Σ37 (610)[001] symmetric tilt grain boundary in diamond-cubic Si by r²SCAN => r_min(Si–Si) 2.30 Å
gas-phase reaction TiF4 + H2 → TiHF3 + HF by transition-state theory on ωB97M-V//PBE0-D3(BJ) (remark: not checked against measurements; the saddle lies below the separated products) => log10 of the pseudo-first-order rate constant in s⁻¹ at 100 Pa of co-reactant and 200 °C -15.1, log10 of the pseudo-first-order rate constant in s⁻¹ at 100 Pa of co-reactant and 300 °C -11.6, log10 of the pseudo-first-order rate constant in s⁻¹ at 100 Pa of co-reactant and 400 °C -9.2
reduced-density amorphous InGaZnO₄ (ρ = 4.75 g cm⁻³), 10 non-hydroxyl O atoms (those within 4 Å of the defect) at interstitial H (charge -1; as a hydroxyl; nearest metals Ga at 2.4 Å, Zn at 2.5 Å, In at 2.5 Å, Zn at 3.0 Å and In at 3.0 Å) by r²SCAN (remark: not checked against measurements; a learned potential made the glass; it may ionize in a larger cell; metals trap two of the electrons, and in HSE06 such forms are almost never as stable as charge +1; without the cell's charged background, about 0.2 eV higher per unit of positive charge) => average initial-state O 1s core-level binding energy shift relative to the same atoms in the defect-free structure -0.01 eV
clean GaSb(110), reaction Te (adatom) + Sb (top layer) → Te (top layer) + Sb (adatom) (an adatom's exchange into the top layer), 1.58 nm² cell by HSE06-D3(BJ)//r2SCAN+rVV10 (remark: not checked against measurements; a spin crossing wasn't calculated; a structure isn't fully relaxed; its electronic state is in doubt) => activation energy referenced to an intermediate 0.90 eV, reverse activation energy from an intermediate 0.94 eV
the reaction cyclo[C(CHCH)CHCHCHCHCH]* + O* → cyclo[C(CHCH)CCHCHCHCH]* + OH* on Ru(10-15) by r2SCAN+rVV10//rev-vdW-DF2 (remark: the same calculation in rev-vdW-DF2 missed its lab check) => ΔE‡ from the separately adsorbed reactants 1.72 eV
gas-phase reaction Ba(triaz)2 → Ba(triaz) + triaz, triaz: 1,3-diisopropyltriazenido by a collision-limit estimate on r2SCAN-D4//PBE0-D3(BJ) (remark: not checked against measurements) => log10 of an upper bound on the high-pressure rate constant in s⁻¹ at 200 °C -17.9, log10 of an upper bound on the high-pressure rate constant in s⁻¹ at 300 °C -10.9, log10 of an upper bound on the high-pressure rate constant in s⁻¹ at 400 °C -6.1
bixbyite In₂O₃ (Ia-3), pair made of a N dopant on an O site and an interstitial H atom (N_O–Hᵢ), charge +1, spin 1/2, about C1 symmetry, nucleus: In with 5 O at 2.09 to 2.20 Å and 1 N at 2.55 Å, 2.55 Å from the atom with the most spin by r2SCAN on HSE06 geometries (remark: this charge is never the stable one) => NQCC of ¹¹⁵In -98.6 MHz, spin density integrated over the atom's Voronoi cell 0.010 electrons
cubic rocksalt (B1) GaN doped with zirconium on 18.8% of the cation sites, charge-balanced by vacancies on 6.25% of the cation sites, zero stress, one Ga₃₆Zr₉N₄₈ special quasirandom structure (SQS) by r²SCAN (remark: not checked against measurements) => lattice constant a 4.336 Å
O at an interstitial position in the asymmetric Σ33 interface between (-2 -13 5)- and (-3 -3 2)-faced bcc Mo grains, 33.6° misorientation, ML-potential energy ranking 3 of 90 (1 = lowest energy), solute loading 0.72 atoms per nm² by r²SCAN (remark: not checked against measurements) => solute energy relative to that at its most favourable site in bulk Mo (negative values indicate a segregation tendency) -2.23 eV
SiBrI(a) → SiI(a) + Br(a) on the Si-terminated (112) face of the tetragonal polymorph of MoSi₂ by harmonic transition-state theory on RPBE//rev-vdW-DF2 (remark: the surface itself rearranges) => log10 of the backward rate constant in site⁻¹ s⁻¹ at 300 °C and unit coverages 6.4
beta-Si₃N₄ (P6₃/m), pair made of a C dopant on a N site and a missing N atom (CN–VN), net charge +2, on 3-fold N (N–Si distance 1.73 Å) and 3-fold N (N–Si distances 1.73 to 1.74 Å) sites by r²SCAN => Bader charge of one Si atom 1.5 Å from the defect center 2.81 e, Bader charge of one Si atom 2.6 Å from the defect center 2.96 e, average Bader charge of 2 N atoms 2.6 Å from the defect center -2.32 e, average Bader charge of 2 Si atoms 2.7 Å from the defect center 3.03 e, average Bader charge of 2 N atoms 2.8 Å from the defect center -2.30 e, average Bader charge of 2 N atoms 3.1 Å from the defect center -2.31 e
porous OSG (SiCOH) with CH3/Si = 2/3 (Si₂₇C₁₈O₄₅H₅₄ cell), reaction Si-O + HCl → Si-Cl + H-O of one molecule with one Si-O bond, one representative site, d(Si–O) = 1.62 Å, ∠Si–O–Si = 141°, attacked Si bound to 3 O + 1 C, leaving O to 2 Si by transition-state theory on r2SCAN+rVV10 (remark: not checked against measurements; the glass is a bond-switching model; rough, as the saddle's unstable mode wasn't resolved; no tunnelling or back reaction) => log10 prefactor (s⁻¹, incl. ZPE term, 25 °C) 10.6, log10 rate coefficient (s⁻¹, molecule already at the bond, 400 °C) -0.3, base-10 logarithm of the per-bond reaction rate in s⁻¹ under equilibrium with the gas phase (p = 1 bar, T = 400 °C) -4.5, log10 prefactor (s⁻¹, incl. ZPE term, 400 °C) 11.0, log10 rate coefficient (s⁻¹, molecule already at the bond, 900 °C) 4.6, base-10 logarithm of the per-bond reaction rate in s⁻¹ under equilibrium with the gas phase (p = 1 bar, T = 900 °C) -0.4
GaH(AsH₃)⁺ → Ga(AsH₃)⁺ + H (gas phase) by ωB97M-V//ωB97X-D3(BJ) (remark: not checked against measurements) => 0 K dissociation energy 0.74 eV
Ta at the coincidence interface of Ru(0001) with bcc Ta(110), substituting on the most open Ru site, one solute atom per 0.76 nm², matched at 6:5 surface cells, rotated by 19.5°, Ta strained by 0.2% and -1.8% by r²SCAN (remark: not checked against measurements; an idealized interface, with no sites tried inside the Ta) => impurity segregation energy with respect to the substitutional position in bulk Ru (negative = attractive) 0.32 eV
gas-phase bond fission of (SiH₃)₂O yielding SiH₂(OSiH₃) + H by PBE0-D3(BJ)//ωB97X-D3(BJ) (remark: not checked against measurements) => BDE at 0 K 3.74 eV
α-Al₂O₃ (0001) (hydroxylated, bridging OH: 15.3 nm⁻²), Al atom (in CH4Al; bonded to H and C, and to 2 O of the surface) of reacted AlMe (turned into CH4Al (with H from the slab, on O)), coverage 0.73 × 10¹⁴ cm⁻² by r2SCAN ΔSCF on r2SCAN+rVV10 geometries (remark: its lab check passed, but had no case like this; its calibration, in a metal, may not carry over; other products may be lower) => Al 2p3/2 core-electron binding energy (CEBE) from the adsorbate-free substrate's vacuum level on a scale anchored to one measured line 77.47 eV
P21/c HfO₂ co-doped with 6.25% La and 6.25% Y on the cation sublattice, charge-compensated by vacancies on 3.12% of O sites, zero stress, one Hf₂₈La₂Y₂O₆₂ special quasirandom structure (SQS) by HSE06 on r2SCAN+rVV10 geometries (remark: not checked against measurements) => relative energy with respect to the ferroelectric Pca2_1 phase -32.1 meV per formula unit
Cl-terminated Si₀.₅Ge₀.₅(100)-(2×1) (one Cl per dimer atom), reaction SiHCl3 → SiHCl2* + Cl* (opening one of the surface's Si-Ge bonds), in-plane cell area 1.22 nm² by ωB97M-V//r2SCAN+rVV10 (remark: not checked against measurements; one random arrangement of the alloy) => reaction energy with the products still adsorbed, referenced to the separated reactants 1.09 eV
gaseous TiCl2(NMe2), name: dichloro(dimethylamido)titanium by ωB97M-V//ωB97X-D3(BJ) => Ti 3d contribution to the hole orbital after ionisation without geometry relaxation 80 %, Ti 4s contribution to the hole orbital after ionisation without geometry relaxation 12 %, vacated-MO fraction outside the free atoms' occupied AO shells (vertical ionization) 5 %, r_rms (ionized orbital, vertical ionization) 1.2 Å
amorphous SiO₂ surface with an OH density of 4.1 nm⁻², reaction [C5H9O2]* + Ru(EtCp)2 → EtCp* + [C5H9O2]Ru(EtCp) (Ru(EtCp)2 = bis(ethylcyclopentadienyl)ruthenium) at a full inhibitor layer of pivalic acid (bound by tBuCOOH + OH* → C5H9O2* + H2O; 2.8 per nm²), less one molecule per cell,, 1.45 nm² slab cell, gas phase at 10 Pa by transition-state theory on ωB97M-V//r2SCAN+rVV10 (remark: not checked against measurements; from a constrained structure, not a true saddle; one patch of a glass that a learned potential made; the slab has a lower form; with estimated vibrations) => log10 of the surface reaction rate constant relative to the adsorbed state, k in s⁻¹, T = 250 °C -39.4
2-atom Ru cluster on TiN(111) capped by 1 ML F occupying the N sites of the following layer, putative ground state, reactive adsorption included by r2SCAN+rVV10 (remark: this method missed its lab check; it reacts with the surface, and a lower structure may well be missing; an idealized termination) => E_b/n relative to isolated adatoms (positive = attractive) 1.04 eV, energy per atom relative to the bulk metal 3.03 eV, E_b/n relative to isolated gas-phase atoms (positive = bound) 3.64 eV
the reaction Al(CH3CH(CH2)CH3)2(CH3)* → Al(CH3CH(CH2)CH3)(CH3)* + CH3CH(CH2)CH3* on Al-terminated Al3Ti(110) by rev-vdW-DF2 (remark: this method puts whole depositions too far uphill) => reaction energy relative to isolated adsorbed species, without coadsorbate interactions -0.30 eV
Rh₅B₄ (P6₃/mmc), r²SCAN geometry by LAK + Boltzmann transport with a constant relaxation time (remark: the same calculation in r2SCAN missed its lab check on Hall coefficients for a constant mean free path; a component's sign depends on the scattering that is assumed) => ordinary Hall coefficient R_0 at 295 K in a weak field parallel to a (negative for electron-like carriers) 4.80 ×10⁻¹⁰ m³/C, ordinary part of the weak-field Hall coefficient at 295 K for H//c (R_H < 0 if electron-like) -1.02 ×10⁻¹⁰ m³/C, ordinary Hall effect (OHE) coefficient averaged over orientations at 295 K (weak field, negative for electrons) 2.86 ×10⁻¹⁰ m³/C
reaction cyclo[CH(SiCl)CHCHCHCH]* → cyclo[CH(Si)CHCHCHCH]* + Cl* on Si-terminated ZrSi2(021) (axes c < a < b) by harmonic transition-state theory on r2SCAN+rVV10//rev-vdW-DF2 (remark: the same calculation in rev-vdW-DF2 missed its lab check on barriers) => log10 of the forward rate constant in s⁻¹ at 200 °C 8.1, log10 of the forward rate constant in s⁻¹ at 300 °C 9.2, log10 of the forward rate constant in s⁻¹ at 400 °C 10.0, log10 of the backward rate constant in site⁻¹ s⁻¹ at 300 °C and unit coverages 1.1
antipolar o-HfO₂ (Pbca) with 3.12% Mg cation substitution compensated by 1.56% vacancies on the O sublattice, polar-phase (111) in-plane lattice, ε_∥ = +3%, this phase in its lowest-energy epitaxial orientation, single quasirandom Hf₃₁MgO₆₃ supercell by LDA (remark: not checked against measurements) => calculated band gap (counting any defect levels) 3.76 eV
gas-phase reaction AlHCl2 → AlCl + HCl by transition-state theory on r2SCAN-D4//PBE0-D3(BJ) with Lindemann falloff (remark: the same calculation in ωB97M-V missed its lab check on main-group rates) => lg(k/s⁻¹) at 300 °C in 100 Pa of N₂ -12.8
isolated system of one neutral hydrogen atom and one neutral ruthenium atom, lowest state found, positive when the dipole vector (− to +) points toward Ru by scalar-relativistic r2SCAN => μ at 0.6 Å separation 0.50 D, μ at 0.7 Å separation 0.58 D, μ at 0.8 Å separation 0.70 D, μ at 0.9 Å separation 0.85 D, μ at 1 Å separation 1.02 D, μ at 1.1 Å separation 1.20 D
initially bare Ge(100), with buckled dimers (p(2×2)), after adsorbing 6.3 Br per nm², removal of one surface atom as GeBr(g), 1.28 nm² cell by RPBE//r2SCAN+rVV10 (remark: not checked against measurements; an upper bound) => ΔE_removal at the most favorable site found, with any ligands drawn from the surface 3.21 eV
amorphous In-Ga-Zn oxide (In:Ga:Zn = 10:1:1), In atom (with a share of the trapped electrons; neighbours O at 2.12, 2.18, 2.31 and 2.33 Å; nearest metal In at 3.03 Å; 3.92 Å from the defect) at interstitial H (charge -1; as a hydroxyl; nearest metals In at 2.6 Å, In at 2.6 Å, In at 2.8 Å, In at 2.9 Å and In at 3.0 Å) by LAK ΔSCF on r2SCAN geometries (remark: not checked against measurements; a learned potential made the glass; it may ionize in a larger cell; metals trap two of the electrons, and in HSE06 such forms are almost never as stable as charge +1; includes a lasting rearrangement of the glass; without the cell's charged background, about 0.2 eV higher per unit of positive charge) => XPS chemical shift ΔE_b of the In 3d level relative to its mean in the defect-free film -0.29 eV
gas-phase reaction ScF → Sc + F by a collision-limit estimate on PBE0-D3(BJ) (remark: not checked against measurements; a ground state's spin is unsure) => log10 of an upper bound on the high-pressure rate constant in s⁻¹ at 200 °C -50.0, log10 of an upper bound on the high-pressure rate constant in s⁻¹ at 300 °C -38.5, log10 of an upper bound on the high-pressure rate constant in s⁻¹ at 400 °C -30.4
amorphous HfO₂ surface with an OH density of 6.7 nm⁻², reaction [C4H9S]* + Hf(NEtMe)4 → NEtMe* + [C4H9S]Hf(NEtMe)3 (Hf(NEtMe)4 = tetrakis(ethylmethylamido)hafnium) at a full inhibitor layer of butanethiol (bound by BuSH + OH* → C4H9S* + H2O; 3.3 per nm²), 1.19 nm² slab cell, gas phase at 10 Pa by transition-state theory on HSE06-D3(BJ)//r2SCAN+rVV10 (remark: not checked against measurements; from a constrained structure, not a true saddle; one patch of a glass that a learned potential made; with estimated vibrations) => log10 of the surface reaction rate constant relative to the adsorbed state, k in s⁻¹, T = 250 °C -1.6
gas-phase dissociation Nb(vinyl)F4⁻ → Nb(vinyl)F3⁻ + F by ωB97M-V//ωB97X-D3(BJ) (remark: not checked against measurements; a ground state's spin is unsure) => 0 K dissociation energy 5.90 eV